{"formula": "Mg3ZnSi2S8", "sg": "R-3m", "xc": "r²SCAN", "formation energy per atom [eV per atom]": -1.07}
{"formula": "Zr3Ta2AlC2", "sg": "P3m1", "xc": "r²SCAN", "formation energy per atom [eV per atom]": -0.55}
{"formula": "C1 Gd3 Sc1", "sg": "No. 221", "xc": "MACE-MPA-0 (machine-learned potential)", "formation energy per atom [eV per atom]": -0.03}
{"formula": "Ag2 Ba1 Ga3", "sg": "No. 191", "xc": "LDA", "formation energy per atom [eV per atom]": -0.33}
{"formula": "Cu2 Pd1 Sn2", "sg": "No. 187", "xc": "HSE", "formation energy per atom [eV per atom]": -0.22}
{"formula": "ordered Y3Al0.5Ga0.5N", "sg": "No. 225", "xc": "r2SCAN+rVV10", "formation energy per atom [eV per atom]": -1.17}
{"formula": "ordered In0.6Ga0.2Al0.2P", "sg": "No. 8", "xc": "r2SCAN+D3(BJ)-ATM", "remark": "doubtful: it includes the strain energy of another functional's geometry", "formation energy per atom [eV per atom]": -0.46}
{"formula": "As1 Ba1 In1", "sg": "No. 156", "xc": "PET-MAD-S 1.6 (machine-learned potential)", "formation energy per atom [eV per atom]": -0.90}